DFT results

[HSE06@PBE] HfO₄Sn (#11), (1 0 0)-oriented surface, 11.3 Å thick: calculated Eg = 3.72 eV